Simulation summary

We ran r2SCAN with a full core hole on an O atom (neighbours Ga at 1.82 Å (which has 4 O), Ga at 1.89 Å (4 O), In at 2.24 Å (6 O); 1.53 Å from the defect) at an O vacancy (charge +2; the missing O was bonded to 2 Ga and 1 Zn; nearest metals Ga at 1.9 Å, Ga at 2.0 Å, Zn at 2.7 Å, Zn at 2.8 Å and Zn at 3.2 Å) in InGaZnO4 (amorphous, quench rate = 3 K/ps) (broadened by 1 eV, energy scale aligned to the experimental peak of ZnO) (remark: not checked against measurements; a learned potential made the glass) and found that its O K-edge absorption cross section at the 1st of 2 peaks is 1.22 Mb and its cross section at the 2nd of 2 maxima in the O K-edge NEXAFS is 0.67 Mb.
We ran HSE06 on r2SCAN+rVV10 geometries on HfO2:Ca (Pca2₁, 3.12% cation-site substitution, 1.56% of O sites vacant for charge balance) (Hf31CaO63 SQS (one configuration), (001) film strained biaxially by -3%, collective polarization reversal, o-t-o path) and found that its calculated band gap (at the transition state) is 5.56 eV.
We ran transition-state theory on HSE06-D3(BJ)//r2SCAN+rVV10 on the reaction SiH4(g) → SiH3* + H* (dissociative adsorption) at the two atoms of one dimer (bare Si and bare Si) on clean Si(001)-2x1, one C in the nearest non-bonded like site of the top layer (2.36 nm² surface cell) (remark: r2SCAN+rVV10 missed its lab check on barriers) and found that its common logarithm of the barrier-crossing frequency per free site, in s⁻¹, from the gas at 1 Torr and 400 °C is 4.2, its common logarithm of the barrier-crossing frequency per free site, in s⁻¹, from the gas at 1 Torr and 600 °C is 4.0, its common logarithm of the barrier-crossing frequency per free site, in s⁻¹, from the gas at 1 Torr and 800 °C is 3.8, its common logarithm of the barrier-crossing frequency per free site, in s⁻¹, from the gas at 1 Torr and 1000 °C is 3.8, its log10 of the rate constant in s⁻¹ from the adsorbed state at 400 °C is 10.5 and its log10 of the rate constant in s⁻¹ from the adsorbed state at 600 °C is 10.8.
When the gas-phase reaction Zr(OMe)4 → Zr(OMe)3 + OMe is calculated with r2SCAN-D4//PBE0-D3(BJ) (remark: not checked against measurements), the BDE at 298 K is 442.7 kJ mol⁻¹.
We ran HSE06 on r2SCAN geometries on an O atom (bonded to 3 In and 1 Zn at 2.13 to 2.22 Å) in amorphous mixed oxide of indium, gallium and zinc in the atomic proportions 2:3:1 (quenched structure 1, no defects) (remark: such values missed their lab check; a learned potential made the glass) and found that its ¹⁷O quadrupole coupling C_Q (eQV_zz/h) is 2.74 MHz.
When the reaction [C4H9O3P]H* + HfCl4 → [C4H9O3P]HfCl3* + HCl at a full inhibitor layer of butylphosphonic acid (bound by BuPO3H2 + OH* → PC4H10O3* + H2O; 3.4 per nm²), less one molecule per cell, on amorphous SiO2 with 4.1 OH/nm² (surface cell area 1.45 nm², p = 10 Pa) is calculated with transition-state theory on ωB97M-V//r2SCAN+rVV10 (remark: not checked against measurements; from a constrained structure, not a true saddle; one patch of a glass that a learned potential made; the constraint may raise the top; the products lie above the transition state; the separated products may be too high; the slab has a lower form; with estimated vibrations), the log10(r_net / s⁻¹) per site at 150 °C, competing reactions neglected is 1.5, the log10(r_net / s⁻¹) per site at 250 °C, competing reactions neglected is 3.9 and the log10(r_net / s⁻¹) per site at 350 °C, competing reactions neglected is 4.1.
We ran PBEsol on r2SCAN+rVV10 geometries on a free-standing (101) film of 3 cation layers cut from tetragonal (P42/nmc) HfO2 (indexed on a 3.6 × 3.6 × 5.2 Å cell, with 4 H2O taken up on each face per 45 Å² cell) (remark: not checked against measurements; it may have no barrier to the lower form; sensitive to the arrangement of H; only metastable) and found that its absolute value of the vacuum-level discontinuity across the film is 0.00 eV.
When randomly placed N vacancies in TaN (P-6m2) (11.8 per 100 lattice sites, or 24% of the N sites, atoms at rest, averaged over directions) is calculated with LDA + Kubo-Greenwood on PBEsol geometries (remark: not checked against measurements; unreliable and perhaps mostly an artifact, as the method gives even the perfect crystal a sizable resistivity; the host has few or slow carriers, so it may be off severalfold), the ρ_res is 463 μΩ·cm and the ρ_res/c (c = defect concentration) is 39 μΩ cm per % of sites.
When MeOH adsorbed on fluorinated bixbyite Y2O3(111), with 3.1 bridging F per nm² (0.52 intact molecules per nm²) is calculated with r2SCAN+rVV10, the deformation energy of the surface is 0.15 eV, the energy cost of distorting the adsorbate from its free geometry to its adsorbed geometry is 0.03 eV, the ΔE_int of the deformed adsorbate and slab is -1.36 eV, the nonlocal vdW term of the adsorption energy is -0.16 eV, the ZPE change on adsorption is 0.06 eV and the ω_max of the adsorbate (harmonic) is 3272 1/cm.
When a Cl atom (no bond to the surface; accepting 2 H bonds from N) of reacted HCl (split into Cl (with no bond to the surface) and H (on N)) on Si(100)-(2×1), with one NH2 and one H on each dimer, and every NH2 on the same side of the row (coverage 0.85 per nm²) is calculated with PBEsol ΔSCF on r2SCAN+rVV10 geometries (remark: other products may be lower), the Cl 2p3/2 core-electron binding energy (CEBE) from the adsorbate-free substrate's vacuum level on a scale anchored to one measured line is 201.30 eV.
We ran scalar-relativistic r2SCAN on an isolated Ni⁰–As⁰ atom pair (for the lowest-energy unrestricted determinant found) and found that its S² expectation value at an internuclear distance of 0.6 Å is 0.76, its S² expectation value at an internuclear distance of 0.7 Å is 0.76, its S² expectation value at an internuclear distance of 0.8 Å is 0.76, its S² expectation value at an internuclear distance of 0.9 Å is 0.88, its S² expectation value at an internuclear distance of 1 Å is 3.75 and its S² expectation value at an internuclear distance of 1.1 Å is 3.76.
When wurtzite GaN containing 16.7 at.% lanthanum relative to total cations ((0001) film, -2% biaxial strain, one Ga40La8N48 SQS) is calculated with r2SCAN+rVV10 (remark: this method missed its lab check), the εxx^∞ (x ⊥ c) is 6.11 and the ε∞ (E ∥ c) is 6.36.